First-principles data

- amorphous Ga-Zn-O with Ga:Zn = 5:1, Ga atom (bonded to 4 O at 1.83 to 1.92 Å), pristine, quenched model 1: HSE06 on r²SCAN geometries (remark: such values missed their lab check; a learned potential made the glass) ⁷¹Ga quadrupole coupling constant (C_Q) 19.7 MHz
- HCN(a) → CH(a) + N(a) on the Ru(0001) surface with a preadsorbed nitrogen density of 5.9 atoms/nm², in-plane cell area 1.02 nm²: harmonic transition-state theory on optB88-vdW//rev-vdW-DF2 (remark: the same calculation in rev-vdW-DF2 missed its lab check on clean surfaces' barriers; the barrier may be too high, as the path starts above the reactants' lowest state) log10 of the forward rate constant in s⁻¹ at 200 °C 0.0, log10 of the forward rate constant in s⁻¹ at 300 °C 2.2, log10 of the forward rate constant in s⁻¹ at 400 °C 3.8, log10 of the reverse rate constant in s⁻¹ at 300 °C, per site at unit coverages -0.1
- HfF4 (100) with one HfF4 unit added, reaction Hf* + 4 F* + 3 CH4(g) → HfF(CH3)3(g) + 3 HF(g) at the added Hf atom (originally bonded to 6 F), surface area of 1.52 nm² per cell: rev-vdW-DF2//r²SCAN+rVV10 (remark: r2SCAN+rVV10 missed its lab check on which materials etch) ΔE_overall per atom removed 8.44 eV
- amorphous oxide with a metal composition of In:Ga:Zn = 5:1:6, Zn atom (bonded to 3 O at 1.88 to 1.93 Å), pristine, quenched model 1: HSE06 on r²SCAN geometries (remark: such values missed their lab check; a learned potential made the glass) ⁶⁷Zn quadrupole coupling constant (C_Q) 51.5 MHz